## Cr4Fe [C2/m]
TM results
theoretical band gap: 0.0 eV

## TaPtS2Se2 [P3m1]
r²SCAN+rVV10 results
density of states within about 0.4 eV of the Fermi level: 0.292 states/eV per atom

## La9ScSn2 [P4/mmm], Al_{Sn}, 1 in every 4 substituted
r²SCAN+SOC results
density of states within about 0.4 eV of the Fermi level: 1.262 states/eV per atom

## AuInTe2 [P21], Se substituting for Te (4-fold site), 1 in 16
PBEsol+D3(BJ) results
theoretical widest gap near the Fermi level: 0.305 eV
theoretical gap between filled and empty levels: 0.305 eV

## Ag4SbSn [P4/mmm], (1 1 0) face, 10.5 Å thick film
DFT (PBEsol) results
density of states within about 0.2 eV of the Fermi level: 0.268 states/eV per atom

## In3NiSn2Y3 [P-62m], (10-10) face, 6.5 Å thick film
mBEEF results
remark: doubtful
work function: 3.8 eV

## AgO8Pd4 [C2/m], (1 1 0) face, 5.2 Å thick film
DFT (PBEsol) results
surface energy: 1.0 J/m²

## Hf2ZrPd4Si4 [C2/m], neutral Hf-on-Pd antisite, 33-atom cell, from the pure elements
HSE06 hybrid DFT results
remark: doubtful: it includes the strain energy of another functional's geometry
formation energy: 2.5 eV

## CaIrO4 [P21/c], (010) surface, 7.7 Å film
MACE-MPA-0 (machine-learned potential) results
surface energy: 0.8 J/m²

## CuPd2Sn [P4/mmm], neutral V_{Cu}, 32-atom simulation cell, with respect to the elemental phases
DFT (PBEsol) results
formation energy: 0.5 eV

## W5Ag2 [C2/m]
DFT (PBEsol) results
density of states within about 0.2 eV of the Fermi level: 0.514 states/eV per atom

## MoN [P3m1], Ir_{Mo}, 1 in every 18 substituted
DFT (PBEsol) results
density of states within about 0.4 eV of the Fermi level: 0.488 states/eV per atom

## KLi2SbSe4 [I-42m]
DFT (PBEsol) results
remark: without LO-TO splitting
highest zone-center phonon: 312 cm⁻¹

## H6LiNa2Rh [Fm-3m]
DFT (PBEsol) results
volume: 9 Å³ per atom

## In2N3Sc [P-3m1], (10-10) face, 8.5 Å thick film
r²SCAN+D3(BJ)-ATM results
surface energy: 3.0 J/m²

## Sc3Pd2 [R-3], Lu substituting for Sc (10-fold site), 1 in 18
r²SCAN-L results
density of states within about 0.4 eV of the Fermi level: 1.078 states/eV per atom